Computed values

With DFT-r2SCAN, we obtain for an O atom (bonded to 2 Ga and 1 Zn; 3.91 Å from the defect) at an O vacancy holding one H (charge -1; as H on metal; the missing O was bonded to 1 Ga and 3 Zn; nearest metals Ga at 1.7 Å, Zn at 1.8 Å, Zn at 2.1 Å, Ga at 3.7 Å and In at 3.7 Å) in amorphous InGaZnO4 of low density (4.75 g/cm³) (remark: such values missed their lab check; a learned potential made the glass; it may ionize in a larger cell; metals trap two of the electrons, and in HSE06 such forms are almost never as stable as charge +1) a quadrupole coupling C_Q of ¹⁷O of -4.12 MHz and a field-gradient asymmetry η of 0.77.